Hf2BeZnB (space group Amm2); r²SCAN; volume: 13.8 Å³ per atom
mercury tungstate (space group C2/c, #15); r²SCAN+rVV10; mass density: 9.31 g/cm³; energy above the lowest-energy combination of other phases: -35 meV atom⁻¹; cohesive energy of the solid: 5.16 eV per atom [experiment: density 9.212 g/cm³ (monoclinic)]
Li$_{2}$IrAl (space group Fm$\bar{3}$m, #225); GGA-PBE; formation energy: -0.22 eV per atom
phosphorus oxynitride (space group P222$_{1}$, #17); r²SCAN; mass density: 2.67 g/cm³; energy above the lowest-energy combination of other phases: 9 meV atom⁻¹; cohesive energy of the solid: 4.95 eV per atom
BaAuSi (space group P-6m2); r²SCAN; volume: 27.2 Å³ per atom
TaNiP (space group Pnma); r²SCAN; flat-surface absorptance averaged over the solar spectrum: 46 %; −Re(ε)/Im(ε) at a wavelength of 450 nm: 0.00; R at 450 nm: 45 %; difference in %R between polarizations (λ = 450 nm): 7 points
LaY$_{2}$Co$_{2}$ (space group R$\bar{3}$m, #166); GGA-PBEsol; formation energy: -0.12 eV per atom
PSBr (space group Pbcm, #57); HSE; computed direct gap E$_{g}$^dir: 3.22 eV
GeSi (space group Pmma); r²SCAN; magnetic moment per atom: 0.00 μB per atom
Ca$_{2}$Cu$_{2}$I (space group R$\bar{3}$m, #166); r²SCAN; computed E$_{gap}$: 0.00 eV
kyawthuite (bismuth antimonate); DD-RSH-CAM with spin-orbit coupling; computed DD-RSH-CAM minimum direct gap minus fundamental gap: 0.31 eV
BaCo2Ge2O7 (space group C2/c); r²SCAN (remark: the magnetic order is undecided); site magnetic moment (max.): 2.48 μB; μ_0M_s: 0.00 T; energetic preference for ferromagnetism over the lowest-lying alternative ordering: -12 meV per magnetic atom
TaCuGa (space group Cmcm); r²SCAN; volume: 14.2 Å³ per atom
lanthanum oxytelluride (space group I4/mmm, #139); r²SCAN; mass density: 6.47 g/cm³; energy above the lowest-energy combination of other phases: -220 meV atom⁻¹; cohesive energy of the solid: 6.46 eV per atom
AcCuO3 (space group Pm-3m); r²SCAN, for the best-conducting or the mean polarisation; interband onset energy (interband ε₂ = 1, best-conducting or average polarisation): 0.72 eV
HfTiZn (space group I4mm, #107); r²SCAN; magnetic moment per atom: 0.00 μB per atom